Computed values

At the r²SCAN level, an In atom (bonded to 5 O; 3.80 Å from the defect) at an O vacancy holding one H (charge -1; as H on metal; the missing O was bonded to 2 In and 1 Ga; nearest metals In at 2.0 Å, In at 2.1 Å, Ga at 2.1 Å, Zn at 2.7 Å and Zn at 3.2 Å) in amorphous In-Ga-Zn oxide (In:Ga:Zn = 2:1:1) (remark: such values missed their lab check, which had only other elements; a learned potential made the glass; it may ionize in a larger cell; metals trap two of the electrons, and in HSE06 such forms are almost never as stable as charge +1; the sign means little, as η is near 1) shows a C_Q(¹¹⁵In) of -300 MHz and a η (EFG) of 0.90.

According to r2SCAN with semicore states, an In atom (bonded to 6 O at 2.10 to 2.39 Å) in amorphous In-Ga-Zn oxide (In:Ga:Zn = 2:1:3) (defect-free, quenched sample 3) (remark: such values missed their lab check, which had only other elements; a learned potential made the glass) has a C_Q(¹¹⁵In) of 153 MHz.

According to LAK on r2SCAN geometries, an In atom (bonded to 6 O; 3.73 Å from the defect) at an O vacancy holding one H (charge -1; as H on metal; the missing O was bonded to 3 In and 1 Zn; nearest metals In at 1.9 Å, In at 2.1 Å, In at 2.6 Å, Zn at 2.7 Å and In at 2.9 Å) in a-InZnO (In:Zn = 2:1) (remark: such values missed their lab check, which had only other elements; a learned potential made the glass; it may ionize in a larger cell; metals trap two of the electrons, and in HSE06 such forms are almost never as stable as charge +1) has a C_Q(¹¹⁵In) of -227 MHz.

At the LAK on r2SCAN geometries level, an In atom (bonded to 5 O at 2.00 to 2.24 Å) in amorphous In-Ga-Zn oxide (In:Ga:Zn = 1:4:1) (defect-free, quenched sample 7) (remark: such values missed their lab check, which had only other elements; a learned potential made the glass) shows a C_Q(¹¹⁵In) of 136 MHz.

At the HSE06 on r2SCAN geometries level, an In atom (bonded to 4 O; 3.43 Å from the defect) at an O vacancy with one H 3.7 Å away (charge -1; as H on metal; the missing O was bonded to 2 In and 2 Zn; the metals nearest to the vacant site are Zn at 1.8 Å, In at 2.0 Å, Zn at 2.3 Å, In at 2.7 Å and In at 3.4 Å) in amorphous In-Ga-Zn-O (In:Ga:Zn = 5:1:6) (remark: such values missed their lab check, which had only other elements; a learned potential made the glass; it may ionize in a larger cell; metals trap two of the electrons, and in HSE06 such forms are almost never as stable as charge +1; the sign means little, as η is near 1) shows a C_Q(¹¹⁵In) of -242 MHz.

At the LAK on r2SCAN geometries level, an In atom (bonded to 5 O; to 6 O without the defect; 2.46 Å from the defect) at an O vacancy holding one H (charge +1; as H on metal; the missing O was bonded to 2 In and 2 Zn; nearest metals Zn at 1.7 Å, Zn at 1.8 Å, In at 2.5 Å, In at 2.7 Å and Zn at 3.6 Å) in amorphous In-Ga-Zn-O (In:Ga:Zn = 3:1:1) (remark: such values missed their lab check, which had only other elements; a learned potential made the glass) shows a C_Q(¹¹⁵In) of -258 MHz.

According to HSE06 on r2SCAN geometries, an In atom (bonded to 5 O; 2.22 Å from the defect) at an O vacancy (charge +2; the missing O was bonded to 3 In; nearest metals In at 2.2 Å, In at 2.3 Å, In at 2.4 Å, In at 3.1 Å and In at 3.2 Å) in amorphous In2O3 (a-In2O3) (remark: such values missed their lab check, which had only other elements; a learned potential made the glass) has a C_Q(¹¹⁵In) of -194 MHz.

At the HSE06 on r2SCAN geometries level, an In atom (bonded to 5 O and 1 H; to 6 O without the defect; 2.20 Å from the defect) at an O vacancy holding one H (charge -1; as H on metal; the missing O was bonded to 1 In and 2 Ga; nearest metals Ga at 1.8 Å, Ga at 2.0 Å, In at 2.4 Å, Ga at 2.8 Å and In at 3.1 Å) in a-InGaO (In:Ga = 2:1) (remark: such values missed their lab check, which had only other elements; a learned potential made the glass; it may ionize in a larger cell; metals trap two of the electrons, and in HSE06 such forms are almost never as stable as charge +1) shows a C_Q(¹¹⁵In) of 148 MHz.

At the HSE06 on r2SCAN geometries level, an In atom (bonded to 5 O and 1 H; to 6 O without the defect; 2.19 Å from the defect) at an O vacancy holding one H (charge +1; as H on metal; the missing O was bonded to 4 In; nearest metals In at 2.0 Å, In at 2.0 Å, In at 2.3 Å, In at 3.6 Å and In at 3.6 Å) in amorphous In-Ga-Zn-O (In:Ga:Zn = 5:1:3) (remark: such values missed their lab check, which had only other elements; a learned potential made the glass) shows a C_Q(¹¹⁵In) of 358 MHz.

At the LAK on r2SCAN geometries level, an In atom (bonded to 7 O; 3.79 Å from the defect) at an O vacancy holding one H (charge +1; as H on metal; the missing O was bonded to 1 Ga and 3 Zn; nearest metals Zn at 2.0 Å, Zn at 2.2 Å, Ga at 2.3 Å, Zn at 2.7 Å and Zn at 3.3 Å) in amorphous In-Ga-Zn-O (In:Ga:Zn = 2:1:2) (remark: such values missed their lab check, which had only other elements; a learned potential made the glass) shows a C_Q(¹¹⁵In) of -85 MHz.

At the LAK on r2SCAN geometries level, an In atom (with a share of the trapped electrons; neighbours O at 2.09, 2.10 and 2.18 Å; nearest metal In at 2.96 Å; 3.32 Å from the defect) at interstitial H (charge -1; as a hydroxyl; nearest metals Zn at 2.6 Å, Zn at 2.6 Å, In at 2.7 Å, In at 2.7 Å and Zn at 3.0 Å) in a-InZnO (In:Zn = 1:1) (remark: such values missed their lab check, which had only other elements; a learned potential made the glass; it may ionize in a larger cell; metals trap two of the electrons, and in HSE06 such forms are almost never as stable as charge +1; includes a lasting rearrangement of the glass; the sign means little, as η is near 1) shows a C_Q(¹¹⁵In) of 195 MHz and a η (EFG) of 0.96.

According to r²SCAN, an In atom (neighbours O at 2.11, 2.15 and 2.26 Å; H at 1.84 and 1.87 Å; nearest metal In at 3.18 Å; 1.74 Å from the defect) at an O vacancy holding two H (charge 0; as two H on metals; the missing O was bonded to 3 In and 1 Zn; nearest metals In at 1.7 Å, Zn at 2.3 Å, In at 2.4 Å, In at 2.7 Å and In at 3.6 Å) in a-InZnO (In:Zn = 1:3) (remark: such values missed their lab check, which had only other elements; a learned potential made the glass) has a C_Q(¹¹⁵In) of 235 MHz and a η (EFG) of 0.66.

According to HSE06 on r2SCAN geometries, an In atom (neighbours O at 2.12, 2.12, 2.14, 2.18 and 2.19 Å; nearest metal In at 3.10 Å; 3.3 Å from the defect) at interstitial H (charge +1; as a hydroxyl; nearest metals In at 2.4 Å, In at 2.6 Å, Ga at 3.0 Å, In at 3.1 Å and In at 3.3 Å) in amorphous In-Ga-Zn-O (In:Ga:Zn = 3:2:1) (remark: such values missed their lab check, which had only other elements; a learned potential made the glass) has a C_Q(¹¹⁵In) of 280 MHz and a η (EFG) of 0.01.

According to LAK on r2SCAN geometries, an In atom (bonded to 6 O; 3.10 Å from the defect) at interstitial H (charge -1; as a hydroxyl; nearest metals Ga at 2.3 Å, Ga at 2.4 Å, In at 2.8 Å, In at 3.0 Å and In at 3.1 Å) in a-InGaO (In:Ga = 3:1) (remark: such values missed their lab check, which had only other elements; a learned potential made the glass; it may ionize in a larger cell; metals trap two of the electrons, and in HSE06 such forms are almost never as stable as charge +1) has a C_Q(¹¹⁵In) of 93 MHz.

According to r²SCAN, an In atom (bonded to 5 O; to 6 O without the defect; 2.15 Å from the defect) at an O vacancy (charge +2; the missing O was bonded to 4 In; nearest metals In at 2.2 Å, In at 2.4 Å, In at 2.6 Å, Ga at 2.7 Å and In at 2.8 Å) in amorphous In-Ga-Zn-O (In:Ga:Zn = 2:3:1) (remark: such values missed their lab check, which had only other elements; a learned potential made the glass) has a C_Q(¹¹⁵In) of -319 MHz and a η (EFG) of 0.35.

At the HSE06 on r2SCAN geometries level, an In atom (bonded to 6 O; 2.99 Å from the defect) at interstitial H (charge +1; as a hydroxyl; nearest metals In at 2.8 Å, In at 2.9 Å, In at 2.9 Å, In at 3.0 Å and In at 3.0 Å) in amorphous In-Ga-Zn oxide (In:Ga:Zn = 10:1:1) (remark: such values missed their lab check, which had only other elements; a learned potential made the glass; includes a lasting rearrangement of the glass) shows a C_Q(¹¹⁵In) of -149 MHz.

According to r²SCAN, an In atom (bonded to 5 O; 3.95 Å from the defect) at an O vacancy (charge +2; the missing O was bonded to 3 In; nearest metals In at 2.3 Å, In at 2.4 Å, In at 2.4 Å, In at 3.2 Å and In at 3.5 Å) in a-InZnO (In:Zn = 5:1) (remark: such values missed their lab check, which had only other elements; a learned potential made the glass) has a C_Q(¹¹⁵In) of -250 MHz and a η (EFG) of 0.84.

According to r2SCAN with semicore states, an In atom (bonded to 5 O at 2.04 to 2.27 Å) in a-InGaO (In:Ga = 1:1) (defect-free, quenched sample 5) (remark: such values missed their lab check, which had only other elements; a learned potential made the glass; the sign means little, as η is near 1) has a C_Q(¹¹⁵In) of -106 MHz.

According to HSE06 on r2SCAN geometries, an In atom (bonded to 6 O; 3.90 Å from the defect) at an O vacancy (charge +2; the missing O was bonded to 2 In, 1 Ga and 1 Zn; nearest metals Zn at 2.2 Å, Ga at 2.3 Å, In at 2.5 Å, In at 2.5 Å and Ga at 3.2 Å) in amorphous In-Ga-Zn-O (In:Ga:Zn = 4:1:1) (remark: such values missed their lab check, which had only other elements; a learned potential made the glass; includes a lasting rearrangement of the glass) has a C_Q(¹¹⁵In) of -198 MHz.

According to HSE06 on r2SCAN geometries, an In atom (bonded to 6 O; 2.79 Å from the defect) at interstitial H (charge +1; as a hydroxyl; nearest metals Ga at 2.5 Å, In at 2.6 Å, Ga at 2.6 Å, Ga at 2.7 Å and In at 2.8 Å) in amorphous In-Ga oxide (In:Ga = 1:5) (remark: such values missed their lab check, which had only other elements; a learned potential made the glass) has a C_Q(¹¹⁵In) of 144 MHz.

At the LAK on r2SCAN geometries level, an In atom (bonded to 5 O and 1 H; to 5 O without the defect; 2.04 Å from the defect) at interstitial H (charge -1; as H on metal; nearest metals In at 1.9 Å, In at 2.0 Å, Zn at 2.8 Å, In at 2.9 Å and Zn at 3.1 Å) in a-InZnO (In:Zn = 1:2) (remark: such values missed their lab check, which had only other elements; a learned potential made the glass; usually not the lowest form at this charge) shows a C_Q(¹¹⁵In) of 159 MHz.

According to r²SCAN, an In atom (bonded to 4 O; 3.97 Å from the defect) at an O vacancy (charge 0; the missing O was bonded to 2 In and 1 Ga; nearest metals Ga at 1.5 Å, In at 1.7 Å, In at 2.2 Å, Ga at 3.3 Å and Ga at 3.5 Å) in amorphous In-Ga-Zn-O (In:Ga:Zn = 1:1:2) (remark: such values missed their lab check, which had only other elements; a learned potential made the glass) has a C_Q(¹¹⁵In) of 272 MHz and a η (EFG) of 0.82.

At the LAK on r2SCAN geometries level, an In atom (bonded to 5 O at 2.01 to 2.27 Å) in amorphous In-Ga-Zn-O (In:Ga:Zn = 1:2:1) (defect-free, quenched sample 6) (remark: such values missed their lab check, which had only other elements; a learned potential made the glass) shows a C_Q(¹¹⁵In) of -151 MHz.

At the HSE06 on r2SCAN geometries level, an In atom (bonded to 5 O; 3.96 Å from the defect) at an O vacancy holding one H (charge -1; as H on metal; the missing O was bonded to 2 In and 1 Ga; nearest metals Ga at 1.6 Å, In at 2.4 Å, In at 2.5 Å, Ga at 3.2 Å and Ga at 3.4 Å) in a-InGaO (In:Ga = 1:2) (remark: such values missed their lab check, which had only other elements; a learned potential made the glass; metals trap two of the electrons, and in HSE06 such forms are almost never as stable as charge +1; includes a lasting rearrangement of the glass) shows a C_Q(¹¹⁵In) of 228 MHz.